ZnTi2Hf (P4/mmm, tetragonal)
functional: DFT-PBEsol
mass density: 8.227 g/cm³
average nearest-neighbor distance: 2.790 Å
a-axis length: 3.018 Å
lattice parameter c: 7.527 Å
average Zn-site bond length (12 nearest neighbors): 2.827 Å

Ga5Al3P8 (P3m1)
functional: DFT (r2SCAN)
mass density: 3.449 g/cm³
average nearest-neighbor distance: 2.363 Å
a-axis length: 3.852 Å
lattice parameter c: 25.38 Å
average P-site bond length (4 nearest neighbors): 2.366 Å

Mg2Na2Si2O7 (P-31m, trigonal)
functional: hybrid DFT (HSE06)
mass density: 3.135 g/cm³
average nearest-neighbor distance: 1.855 Å
a-axis length: 5.001 Å
lattice parameter c: 6.426 Å
average Na-site bond length (20 nearest neighbors): 2.974 Å

Ge4S5O3 (P1, triclinic)
functional: DFT (r2SCAN)
mass density: 3.307 g/cm³
average nearest-neighbor distance: 1.948 Å
a-axis length: 5.679 Å
length of lattice vector b: 5.755 Å
lattice parameter c: 7.690 Å
mean S–neighbor distance (2 nearest neighbors): 2.215 Å

CdPb4S5 (R-3m, rhombohedral)
functional: DFT-PBEsol
mass density: 7.498 g/cm³
average nearest-neighbor distance: 2.881 Å
a-axis length: 4.103 Å
lattice parameter c: 50.18 Å
average S-site bond length (6 nearest neighbors): 2.902 Å

Bi3SbO8 (P-1, triclinic)
functional: DFT (r2SCAN)
mass density: 8.859 g/cm³
average nearest-neighbor distance: 2.042 Å
a-axis length: 5.039 Å
length of lattice vector b: 5.556 Å
lattice parameter c: 6.568 Å
mean Bi–neighbor distance (4 nearest neighbors): 2.190 Å

Al2ZnCuAu2Ti2 (P-4m2, tetragonal)
functional: DFT (r2SCAN)
mass density: 9.068 g/cm³
average nearest-neighbor distance: 2.700 Å
a-axis length: 4.430 Å
lattice parameter c: 6.277 Å
average Ti-site bond length (8 nearest neighbors): 2.714 Å

CuRuTi4 (P4/mmm, tetragonal)
functional: DFT (r2SCAN)
mass density: 6.454 g/cm³
average nearest-neighbor distance: 2.667 Å
a-axis length: 3.023 Å
lattice parameter c: 10.02 Å
average Cu-site bond length (12 nearest neighbors): 2.808 Å

GaAg2YS4 (I-4, tetragonal)
functional: hybrid DFT (HSE06)
mass density: 4.282 g/cm³
average nearest-neighbor distance: 2.402 Å
a-axis length: 5.803 Å
lattice parameter c: 11.58 Å
average Y-site bond length (4 nearest neighbors): 2.609 Å

In4Al3GaO12 (P-1)
functional: hybrid DFT (HSE06)
mass density: 6.707 g/cm³
average nearest-neighbor distance: 1.956 Å
a-axis length: 5.064 Å
length of lattice vector b: 5.256 Å
lattice parameter c: 7.459 Å
average In-site bond length (8 nearest neighbors): 2.338 Å

KRbPdO2 (C2/m)
functional: DFT (r2SCAN)
mass density: 5.120 g/cm³
average nearest-neighbor distance: 2.363 Å
a-axis length: 9.354 Å
length of lattice vector b: 6.128 Å
lattice parameter c: 6.324 Å
β angle of the conventional unit cell: 109.7 deg

K2NaAg3Sb2 (R-3m)
functional: DFT (r2SCAN)
mass density: 4.635 g/cm³
average nearest-neighbor distance: 3.055 Å
a-axis length: 6.050 Å
lattice parameter c: 22.66 Å
average Na-site bond length (18 nearest neighbors): 3.985 Å